Calculated properties

r²SCAN+rVV10 gives Sn$_{2}$SiO$_{6}$ (space group No. 4) a formation energy per atom of -2.3 eV atom⁻¹.
r²SCAN gives La$_{5}$Cu$_{2}$As (space group No. 14) (no spin) a formation energy per atom of -0.5 eV atom⁻¹.
r²SCAN+rVV10 gives Bi$_{2}$Zn$_{2}$Mn$_{3}$In$_{4}$Te$_{8}$ (space group No. 25) a formation energy per atom of -0.4 eV atom⁻¹.
r²SCAN+U+rVV10 gives CoSnNbO6 (space group Pnc2) (no spin) a formation energy per atom of -2.1 eV atom⁻¹.
r²SCAN+rVV10 predicts that NiCu$_{2}$GeP$_{4}$ (space group No. 4) has a formation energy per atom of -0.2 eV atom⁻¹.
r²SCAN+U predicts that Mn2FeMoO6 (space group R3) has a formation energy per atom of -1.9 eV atom⁻¹.
r²SCAN gives CsRb$_{2}$NaGe$_{2}$Si$_{2}$ (space group No. 62) a formation energy per atom of -0.2 eV atom⁻¹.
r²SCAN+rVV10 gives Gd$_{2}$RuO$_{5}$ (space group No. 12) a formation energy per atom of -2.8 eV atom⁻¹.
r²SCAN predicts that CaAuGaO$_{4}$ (space group No. 33) has a formation energy per atom of -1.8 eV atom⁻¹.
r²SCAN+U gives Cu$_{4}$VO$_{4}$ (space group No. 11) a formation energy per atom of -1.2 eV atom⁻¹.
r²SCAN gives Ti3CrC (space group P4/mmm) a formation energy per atom of -0.3 eV atom⁻¹.
r²SCAN+rVV10 predicts that RuNF$_{2}$ (space group No. 15) has a formation energy per atom of -1.2 eV atom⁻¹.
r²SCAN predicts that TbMoFe$_{11}$ (space group No. 44) has a formation energy per atom of 0.0 eV atom⁻¹.
r²SCAN+rVV10 gives Y$_{2}$Zn$_{2}$Se$_{5}$ (space group No. 115) a formation energy per atom of -1.6 eV atom⁻¹.
r²SCAN+rVV10 predicts that ScAs3S6 (space group P-1) has a formation energy per atom of -0.6 eV atom⁻¹.
r²SCAN+rVV10 gives Ni2Cr2Se5 (space group C2/m) a formation energy per atom of -0.6 eV atom⁻¹.